Calculated properties

## Sc6Ta5Re3N16 (Amm2)
DFT (PBEsol) results
bulk modulus: 276 GPa

## (01-18)-oriented Zr5C3S2 surface (R-3m)
r2SCAN meta-GGA results
work function: 3.26 eV

## ScTi3Sn7SbO16 (C2/m)
DFT (PBEsol) results
density: 5.42 g/cm³
energy above competing phases: 25 meV/atom

## (001)-oriented Cu15TaNb4S20 surface (P-4), different surface termination
r2SCAN meta-GGA results
remark: may be polar
surface energy: 0.66 J/m2

## Ca5Al2As6 (Pbam), interstitial H
r2SCAN+rVV10, against HSE06's band edges results
formation energy of interstitial H⁺ at the valence-band top: 1.09 eV

## MnV2O7 (Pa-3)
r2SCAN+U results
volume: 14.4 Å³/atom

## ScZrMnAl3 (P-3m1)
r2SCAN meta-GGA results
magnetic moment: 0.00 μB/atom

## Na3SeF (Pm-3m)
QSGW with the vertex results
band gap by QSGW with the vertex: 4.90 eV
least direct gap by QSGW with the vertex: 5.08 eV

## Li3TlGa2O6 (Pmc2_1)
r2SCAN+rVV10 results
volume: 11.4 Å³/atom

## Zn2GaVN4 (Pbca)
r2SCAN meta-GGA results
shear modulus: 71 GPa
Young's modulus: 187 GPa

## Pt5Ga3 (Cmmm)
r2SCAN meta-GGA results
magnetic moment: 0.00 μB/atom

## (0001)-oriented La4Nd2O9 surface (P-3m1), against: Si
HSE06, as a correction to r2SCAN results
remark: about 0.4 eV less on a face of like energy; 4f levels left out
ionisation energy by HSE06: 6.38 eV
electron affinity by HSE06: 1.09 eV

## MgZn2Te3 (I-4m2)
r2SCAN+rVV10 results
formation energy: -0.68 eV/atom

## BaCaBe4N4 (P4/nbm)
HSE06 hybrid DFT results
theoretical least direct gap: 2.75 eV

## CsRbHf4Zr4N10 (P2/m)
r2SCAN+rVV10 results
remark: with most of the surface rearranged
elongation of the equilibrium shape: 1.09

## W3Co2SiC (Fd-3m)
r2SCAN meta-GGA results
formation energy: -0.23 eV/atom